DFT results

With r²SCAN, we obtain for an O atom (bonded to 4 Zn; 3.15 Å from the defect) at an O vacancy holding one H (charge +1; as H on metal; the missing O was bonded to 1 In, 1 Ga and 1 Zn; nearest metals Ga at 2.0 Å, Zn at 2.0 Å, In at 2.5 Å, Zn at 3.2 Å and In at 3.4 Å) in amorphous InGaZnO4 (remark: such values missed their lab check; a learned potential made the glass; the sign means little, as η is near 1) a NQCC C_Q for ¹⁷O of -1.94 MHz and a η (EFG) of 0.94.